Q: What does PBEsol ΔSCF on r2SCAN geometries give for a defect pair of an arsenic vacancy and boron incorporated on the gallium sublattice in zinc-blende GaAs (charge +1, atom: Ga with 3 As at 2.50 to 2.62 Å and 1 Ga at 2.90 Å, 2.0 Å from the defect) (remark: such values missed their lab check, which had only other elements; one k-point can split like atoms by about 0.3 eV)?
A: The Ga 2p core-level binding energy shift from the defect-free crystal is -0.02 eV.